Simulation summary

Compound; Space group; Case; Method; Remark; Result
YAl2Ga2N5; R3m, rhombohedral; same cell size and shape as ScAl2Ga2N5; DFT-PBEsol; -; "softest optical mode frequency at q = 0 (negative if unstable) -31.21 1/cm; relative permittivity ε_r (electronic contribution, averaged over directions) 6.098; long-wavelength index of refraction (isotropic average) 2.469; birefringence (n_e − n_o) -0.162"
Rh2PtIn; I4/mmm, tetragonal; -; DFT-HSE06; doubtful: it includes the strain energy of another functional's geometry; formation enthalpy -0.3 eV atom⁻¹